* orthorhombic ordered SrHf0.5Ti0.5O3 (Amm2): DFT (PBEsol) electron effective mass 2.27 m0
* monoclinic Al3P2As (Cc): optB86b-vdW (remark: doubtful) electron effective mass 0.32 m0
* Pb2Se2VO8Cl (P21), +2.25% shear strain between [010] and [100]: GLLB-SC (remark: doubtful) electron effective mass 2.28 m0
* monoclinic ordered In0.5Ga0.5AlSe3 (Pm), shear strain of +4.5% between the [001] and [010] directions: DFT (PBEsol) electron effective mass 0.19 m0